DFT results

* amorphous InGaZnO$_4$, O atom (bonded to 1 Ga and 2 Zn; 3.86 Å from the defect) at an O vacancy holding one H (charge +1; as H on metal; the missing O was bonded to 2 Ga and 1 Zn; nearest metals Ga at 1.9 Å, Zn at 2.4 Å, Ga at 2.9 Å, Ga at 3.0 Å and In at 3.5 Å): r²SCAN (remark: not checked against measurements; a learned potential made the glass; without the cell's charged background, about 0.2 eV higher per unit of positive charge; with the core hole its sign may differ) ΔE$_B$(O 1s, initial state) with respect to the pristine-film O average 0.13 eV, change in the atom's initial-state O 1s binding energy on introducing the defect -0.05 eV
* amorphous In-Ga-Zn-O (In:Ga:Zn = 2:1:1), O atom (bonded to 1 In, 1 Ga and 1 Zn; 3.40 Å from the defect) at interstitial H (charge -1; as H on metal; nearest metals Zn at 1.6 Å, In at 2.0 Å, In at 2.4 Å, Zn at 2.8 Å and Ga at 3.7 Å): r²SCAN (remark: not checked against measurements; a learned potential made the glass; usually not the lowest form at this charge; includes a lasting rearrangement of the glass; without the cell's charged background, about 0.2 eV higher per unit of positive charge; with the core hole its sign may differ) ΔE$_B$(O 1s, initial state) with respect to the pristine-film O average -0.47 eV, change in the atom's initial-state O 1s binding energy on introducing the defect -0.03 eV
* amorphous In-Ga-Zn-O (In:Ga:Zn = 3:2:1), O atom (bonded to 2 In, 1 Ga and 1 Zn; 2.64 Å from the defect) at an O vacancy holding one H (charge +1; as H on metal; the missing O was bonded to 2 In and 1 Zn; nearest metals In at 1.9 Å, Zn at 2.3 Å, In at 2.6 Å, Ga at 2.9 Å and Ga at 3.3 Å): r²SCAN (remark: not checked against measurements; a learned potential made the glass; includes a lasting rearrangement of the glass; without the cell's charged background, about 0.2 eV higher per unit of positive charge; with the core hole its sign may differ) ΔE$_B$(O 1s, initial state) with respect to the pristine-film O average 0.00 eV, change in the atom's initial-state O 1s binding energy on introducing the defect 0.38 eV
* amorphous In-Ga-Zn-O (In:Ga:Zn = 1:3:2), O atom (bonded to 2 In and 2 Zn; 3.45 Å from the defect) at interstitial H (charge -1; as H on metal; nearest metals Ga at 1.5 Å, Zn at 2.5 Å, In at 2.5 Å, Ga at 3.0 Å and Zn at 3.4 Å): r²SCAN (remark: not checked against measurements; a learned potential made the glass; usually not the lowest form at this charge; without the cell's charged background, about 0.2 eV higher per unit of positive charge; with the core hole its sign may differ) ΔE$_B$(O 1s, initial state) with respect to the pristine-film O average -0.36 eV, change in the atom's initial-state O 1s binding energy on introducing the defect -0.06 eV
* amorphous Ga$_2$O$_3$, O atom (bonded to 3 Ga; 2.88 Å from the defect) at an O vacancy holding one H (charge +1; as H on metal; the missing O was bonded to 3 Ga; nearest metals Ga at 1.8 Å, Ga at 2.0 Å, Ga at 2.3 Å, Ga at 3.1 Å and Ga at 3.2 Å): r²SCAN (remark: not checked against measurements; a learned potential made the glass; without the cell's charged background, about 0.2 eV higher per unit of positive charge; with the core hole its sign may differ) ΔE$_B$(O 1s, initial state) with respect to the pristine-film O average 0.13 eV, change in the atom's initial-state O 1s binding energy on introducing the defect -0.30 eV
* amorphous In-Ga-Zn-O (In:Ga:Zn = 4:1:1), O atom (of a hydroxyl; neighbours In at 2.10 Å (which has 5 O), In at 2.13 Å (5 O); H at 1.014 Å; 1.01 Å from the defect) at interstitial H (charge -1; as a hydroxyl; nearest metals In at 2.4 Å, In at 2.4 Å, In at 2.5 Å, In at 2.9 Å and Ga at 3.0 Å): r²SCAN (remark: not checked against measurements; a learned potential made the glass; metals trap two of the electrons, and in HSE06 such forms are almost never as stable as charge +1; includes a lasting rearrangement of the glass; without the cell's charged background, about 0.2 eV higher per unit of positive charge; with the core hole its sign may differ) ΔE$_B$(O 1s, initial state) with respect to the pristine-film O average 0.63 eV, change in the atom's initial-state O 1s binding energy on introducing the defect 0.56 eV
* amorphous In-Ga-Zn-O (In:Ga:Zn = 1:1:2), O atom (bonded to 4 Zn; 2.63 Å from the defect) at an O vacancy holding one H (charge -1; as H on metal; the missing O was bonded to 1 In, 1 Ga and 2 Zn; nearest metals Zn at 2.0 Å, Ga at 2.0 Å, In at 2.1 Å, Zn at 2.3 Å and Zn at 3.4 Å): r²SCAN (remark: not checked against measurements; a learned potential made the glass; it may ionize in a larger cell; metals trap two of the electrons, and in HSE06 such forms are almost never as stable as charge +1; without the cell's charged background, about 0.2 eV higher per unit of positive charge; with the core hole its sign may differ) ΔE$_B$(O 1s, initial state) with respect to the pristine-film O average -0.26 eV, change in the atom's initial-state O 1s binding energy on introducing the defect -0.23 eV
* amorphous In-Ga-Zn-O (In:Ga:Zn = 10:1:1), O atom (bonded to 3 In and 1 Zn; 3.26 Å from the defect) at interstitial H (charge -1; as a hydroxyl; nearest metals In at 2.6 Å, Ga at 2.7 Å, In at 2.7 Å, In at 3.1 Å and Zn at 3.2 Å): r²SCAN (remark: not checked against measurements; a learned potential made the glass; metals trap two of the electrons, and in HSE06 such forms are almost never as stable as charge +1; includes a lasting rearrangement of the glass; without the cell's charged background, about 0.2 eV higher per unit of positive charge; with the core hole its sign may differ) ΔE$_B$(O 1s, initial state) with respect to the pristine-film O average 0.08 eV, change in the atom's initial-state O 1s binding energy on introducing the defect 0.04 eV
* amorphous In-Ga-Zn-O (In:Ga:Zn = 1:3:6), O atom (bonded to 1 Ga and 3 Zn; 3.94 Å from the defect) at interstitial H (charge -1; as a hydroxyl; nearest metals Zn at 2.4 Å, Zn at 2.4 Å, Zn at 2.6 Å, Zn at 2.7 Å and In at 2.7 Å): r²SCAN (remark: not checked against measurements; a learned potential made the glass; it may ionize in a larger cell; metals trap two of the electrons, and in HSE06 such forms are almost never as stable as charge +1; without the cell's charged background, about 0.2 eV higher per unit of positive charge; with the core hole its sign may differ) ΔE$_B$(O 1s, initial state) with respect to the pristine-film O average 0.29 eV, change in the atom's initial-state O 1s binding energy on introducing the defect 0.00 eV
* In-Zn-O in the amorphous phase (In:Zn at. ratio 1:3), O atom (bonded to 1 In and 4 Zn; 3.61 Å from the defect) at an O vacancy (charge 0; the missing O was bonded to 1 In and 3 Zn; nearest metals Zn at 1.8 Å, Zn at 1.8 Å, Zn at 1.8 Å, In at 2.2 Å and Zn at 3.1 Å): r²SCAN (remark: not checked against measurements; a learned potential made the glass; includes a lasting rearrangement of the glass; with the core hole its sign may differ) ΔE$_B$(O 1s, initial state) with respect to the pristine-film O average -0.58 eV, change in the atom's initial-state O 1s binding energy on introducing the defect -0.09 eV
* amorphous In-Ga-Zn-O (In:Ga:Zn = 4:2:3), O atom (bonded to 3 In and 1 Zn; 3.75 Å from the defect) at interstitial H (charge -1; as H on metal; nearest metals In at 1.8 Å, Zn at 1.8 Å, Ga at 2.8 Å, In at 2.9 Å and Zn at 3.0 Å): r²SCAN (remark: not checked against measurements; a learned potential made the glass; usually not the lowest form at this charge; without the cell's charged background, about 0.2 eV higher per unit of positive charge; with the core hole its sign may differ) ΔE$_B$(O 1s, initial state) with respect to the pristine-film O average -0.37 eV, change in the atom's initial-state O 1s binding energy on introducing the defect -0.10 eV
* In-Zn-O in the amorphous phase (In:Zn at. ratio 5:1), O atom (bonded to 4 In; 3.64 Å from the defect) at interstitial H (charge -1; as a hydroxyl; nearest metals In at 2.4 Å, In at 2.6 Å, In at 2.6 Å, In at 2.9 Å and In at 3.0 Å): r²SCAN (remark: not checked against measurements; a learned potential made the glass; it may ionize in a larger cell; metals trap two of the electrons, and in HSE06 such forms are almost never as stable as charge +1; includes a lasting rearrangement of the glass; without the cell's charged background, about 0.2 eV higher per unit of positive charge; with the core hole its sign may differ) ΔE$_B$(O 1s, initial state) with respect to the pristine-film O average -0.39 eV, change in the atom's initial-state O 1s binding energy on introducing the defect -0.45 eV
* amorphous In-Ga-Zn-O (In:Ga:Zn = 3:1:1), O atom (bonded to 4 In; 3.67 Å from the defect) at an O vacancy holding one H (charge +1; as H on metal; the missing O was bonded to 2 In, 1 Ga and 1 Zn; nearest metals Ga at 1.9 Å, In at 2.4 Å, In at 2.5 Å, Zn at 2.6 Å and In at 3.4 Å): r²SCAN (remark: not checked against measurements; a learned potential made the glass; without the cell's charged background, about 0.2 eV higher per unit of positive charge; with the core hole its sign may differ) ΔE$_B$(O 1s, initial state) with respect to the pristine-film O average -0.09 eV, change in the atom's initial-state O 1s binding energy on introducing the defect 0.07 eV
* In-Ga-O in the amorphous phase (In:Ga at. ratio 1:2), O atom (bonded to 3 Ga; 3.26 Å from the defect) at interstitial H (charge -1; as H on metal; nearest metals In at 1.9 Å, In at 1.9 Å, Ga at 2.7 Å, Ga at 2.8 Å and Ga at 3.3 Å): r²SCAN (remark: not checked against measurements; a learned potential made the glass; usually not the lowest form at this charge; without the cell's charged background, about 0.2 eV higher per unit of positive charge; with the core hole its sign may differ) ΔE$_B$(O 1s, initial state) with respect to the pristine-film O average -0.07 eV, change in the atom's initial-state O 1s binding energy on introducing the defect -0.05 eV
* amorphous In-Ga-Zn-O (In:Ga:Zn = 5:1:3), O atom (bonded to 3 In; 3.70 Å from the defect) at an O vacancy holding one H (charge -1; as H on metal; the missing O was bonded to 2 In, 1 Ga and 1 Zn; nearest metals Ga at 2.0 Å, In at 2.2 Å, In at 2.2 Å, Zn at 2.3 Å and In at 3.4 Å): r²SCAN (remark: not checked against measurements; a learned potential made the glass; it may ionize in a larger cell; metals trap two of the electrons, and in HSE06 such forms are almost never as stable as charge +1; without the cell's charged background, about 0.2 eV higher per unit of positive charge; with the core hole its sign may differ) ΔE$_B$(O 1s, initial state) with respect to the pristine-film O average -0.77 eV, change in the atom's initial-state O 1s binding energy on introducing the defect 0.04 eV
* amorphous In-Ga-Zn-O (In:Ga:Zn = 3:1:2), O atom (bonded to 2 In, 1 Ga and 1 Zn; to 2 In and 1 Ga without the defect; 3.23 Å from the defect) at interstitial H (charge -1; as a hydroxyl; nearest metals Ga at 2.4 Å, In at 2.6 Å, Zn at 2.7 Å, In at 2.7 Å and In at 2.9 Å): r²SCAN (remark: not checked against measurements; a learned potential made the glass; metals trap two of the electrons, and in HSE06 such forms are almost never as stable as charge +1; includes a lasting rearrangement of the glass; without the cell's charged background, about 0.2 eV higher per unit of positive charge; with the core hole its sign may differ) ΔE$_B$(O 1s, initial state) with respect to the pristine-film O average 0.11 eV, change in the atom's initial-state O 1s binding energy on introducing the defect 0.17 eV
* In-Ga-O in the amorphous phase (In:Ga at. ratio 1:5), O atom (bonded to 1 In and 2 Ga; 3.36 Å from the defect) at interstitial H (charge +1; as a hydroxyl; nearest metals Ga at 2.3 Å, Ga at 2.4 Å, Ga at 2.5 Å, In at 3.1 Å and In at 3.2 Å): r²SCAN (remark: not checked against measurements; a learned potential made the glass; without the cell's charged background, about 0.2 eV higher per unit of positive charge; with the core hole its sign may differ) ΔE$_B$(O 1s, initial state) with respect to the pristine-film O average -0.67 eV, change in the atom's initial-state O 1s binding energy on introducing the defect 0.19 eV
* amorphous In-Ga-Zn oxide (In:Ga:Zn = 2:1:3), O atom (bonded to 2 In and 1 Ga; 2.95 Å from the defect) at an O vacancy holding one H (charge +1; as H on metal; the missing O was bonded to 1 In, 1 Ga and 2 Zn; nearest metals Ga at 1.8 Å, Zn at 2.0 Å, Zn at 2.4 Å, In at 2.6 Å and Zn at 3.5 Å): r²SCAN (remark: not checked against measurements; a learned potential made the glass; without the cell's charged background, about 0.2 eV higher per unit of positive charge; with the core hole its sign may differ) ΔE$_B$(O 1s, initial state) with respect to the pristine-film O average -0.25 eV, change in the atom's initial-state O 1s binding energy on introducing the defect 0.21 eV
* amorphous In-Zn oxide (In:Zn = 2:1), O atom (bonded to 2 In and 2 Zn; 3.67 Å from the defect) at interstitial H (charge -1; as a hydroxyl; nearest metals Zn at 2.6 Å, In at 2.7 Å, In at 2.8 Å, Zn at 2.9 Å and In at 3.1 Å): r²SCAN (remark: not checked against measurements; a learned potential made the glass; it may ionize in a larger cell; metals trap two of the electrons, and in HSE06 such forms are almost never as stable as charge +1; without the cell's charged background, about 0.2 eV higher per unit of positive charge; with the core hole its sign may differ) ΔE$_B$(O 1s, initial state) with respect to the pristine-film O average 0.04 eV, change in the atom's initial-state O 1s binding energy on introducing the defect -0.02 eV
* amorphous In-Ga oxide (In:Ga = 3:1), O atom (bonded to 4 In; 2.63 Å from the defect) at an O vacancy (charge +2; the missing O was bonded to 2 In and 2 Ga; nearest metals In at 2.2 Å, Ga at 2.4 Å, In at 2.5 Å, Ga at 2.6 Å and Ga at 3.4 Å): r²SCAN (remark: not checked against measurements; a learned potential made the glass; includes a lasting rearrangement of the glass; without the cell's charged background, about 0.2 eV higher per unit of positive charge; with the core hole its sign may differ) ΔE$_B$(O 1s, initial state) with respect to the pristine-film O average 0.16 eV, change in the atom's initial-state O 1s binding energy on introducing the defect -0.02 eV